With MACE-MPA-0 (machine-learned potential), we obtain for Bi substituting for Se in wurtzite MgSe (P63mc) (1 in 36) a substitution energy E_sub of 3.4 eV.
With DFT (r2SCAN), we obtain for the P_Se defect (site 1 of 2) in ordered ZnS0.2Se0.4Te0.4 (Cm) (1 in every 6 substituted) a substitution energy E_sub of 1.8 eV.
Calculations on the Ag_Ti defect in orthorhombic calcium titanium trioxide (Pnma) (1 in every 8 substituted) with DFT (r2SCAN) yield a substitution energy E_sub of 11.6 eV.
With hybrid DFT (HSE06), we obtain for the Rh_Pd defect (site 2 of 2) in TiAl3-type Pd3In (1 in every 24 substituted) (remark: doubtful: it includes the strain energy of another functional's geometry) a substitution energy E_sub of 0.9 eV.
Calculations on the Sb_Zn defect (site 1 of 2) in CdZn2S3 (R3m) (1 in every 8 substituted) with PET-OMat-S (machine-learned potential) yield a substitution energy E_sub of 2.9 eV.
Calculations on the Bi_W defect in WAlO4 (C2/m) (1 in every 8 substituted) with PET-MAD-S 1.6 (machine-learned potential) yield a substitution energy E_sub of 5.6 eV.
Calculations on the Cu_Ni defect in HfPdNiAl (P63mc) (1 in every 8 substituted) with MS-B86bl (remark: doubtful: it includes the strain energy of another functional's geometry) yield a substitution energy E_sub of 0.4 eV.
With WC, we obtain for Sn substituting for In in Mg2Rh3In (P4/mmm) (1 in 4) (remark: doubtful: it includes the strain energy of another functional's geometry) a substitution energy E_sub of -0.5 eV.
Calculations on the Cs_Rb defect in Rb2PdSe2 (Immm) (1 in every 16 substituted) with r2SCAN+SOC (remark: doubtful: it includes the strain energy of another functional's geometry) yield a substitution energy E_sub of 0.0 eV.
With DFT (PBEsol), we obtain for Hf substituting for Nb in NbVSb4 (Cm) (1 in 6) a substitution energy E_sub of -0.3 eV.
With PET-OMat-S (machine-learned potential), we obtain for the Pt_Au defect in YAuAl (Pnma) (1 in every 8 substituted) a substitution energy E_sub of -1.0 eV.
With hybrid DFT (HSE06), we obtain for the Sn_In defect (next to 3 P and 1 Sb) in In2GaP2Sb (Cm) (1 in every 12 substituted) (remark: doubtful) a substitution energy E_sub of 1.4 eV.
With r2SCAN+SOC, we obtain for the P_Sn defect (next to 2 Ge and 2 Sn) in ordered Sn0.5Ge0.25Si0.25 (I212121) (1 in every 16 substituted) (remark: doubtful: it includes the strain energy of another functional's geometry) a substitution energy E_sub of 0.5 eV.
With DFT (r2SCAN), we obtain for As substituting for N (next to 3 Nb and 3 V) in Nb3V2N5 (P-6m2) (1 in 20) a substitution energy E_sub of 4.8 eV.
Calculations on the Te_Nb defect in monoclinic yttrium orthoniobate (1 in every 8 substituted) with hybrid DFT (HSE06) yield a substitution energy E_sub of 7.8 eV.
Calculations on the Ir_W defect in tungstenite (tungsten(IV) sulfide) (P63/mmc) (1 in every 8 substituted) with HSE06+D3(BJ) yield a substitution energy E_sub of 4.4 eV.